We ran PBE on Sr2HfRuO6 in P4/mmm (at 10 GPa) and found that its lattice constant a is 3.972 angstrom, its c lattice constant is 7.986 angstrom, its ρ is 7.260 g/cm3, its mean nearest-neighbour distance is 2.137 angstrom, its shortest bond length from Sr to its first coordination sphere is 2.775 angstrom and its d_max from Sr to its first coordination shell is 2.857 angstrom.